Simulation summary

With LAK on r2SCAN geometries, we obtain for a Zn atom (bonded to 3 O; to 4 O without the defect; 2.99 Å from the defect) at an O vacancy holding one H (charge -1; as H on metal; the missing O was bonded to 2 Ga and 1 Zn; nearest metals Ga at 1.7 Å, Ga at 1.8 Å, Zn at 3.1 Å, Zn at 3.3 Å and In at 3.4 Å) in amorphous InGaZnO4 of low density (5.24 g/cm³) (remark: such values missed their lab check; a learned potential made the glass; metals trap two of the electrons, and in HSE06 such forms are almost never as stable as charge +1) a quadrupole coupling C_Q of ⁶⁷Zn of 56.5 MHz.